Simulation summary

Zn2P2S6 [C2/m]
functional: r2SCAN+D4
static permittivity: 13.4

GeSi2O6 [C2]
functional: r2SCAN
static permittivity: 4.9

rhombohedral AuScS2 [R-3m]
functional: r2SCAN
static permittivity: 12.1

monoclinic calcium metavanadate (CaV2O6) [C2/m]
functional: r2SCAN
static permittivity: 11.3
experiment: static permittivity 10.2 (monoclinic, ceramic, microwave frequency, 95.5% dense)

cubic Ti(SeO3)2 [Pa-3]
functional: HSE06
static permittivity: 18.0

rhombohedral CsLiPb2Te3 [R3m]
functional: r2SCAN+rVV10
static permittivity: 25.2

rhombohedral Pb3ZrO6 [R3]
functional: r2SCAN
static permittivity: 66.8

tetragonal NaLaOS [P4/nmm]
functional: r2SCAN+rVV10
static permittivity: 18.4

rhombohedral K3TbCl6 [R3]
functional: r2SCAN
static permittivity: 5.3

rhombohedral cesium tribromide (CsBr3) [R-3m]
functional: r2SCAN
static permittivity: 7.9

β-magnesium arsenide
functional: r2SCAN
static permittivity: 22.3

6H-barium germanate [P63/mmc]
functional: r2SCAN
static permittivity: 20.7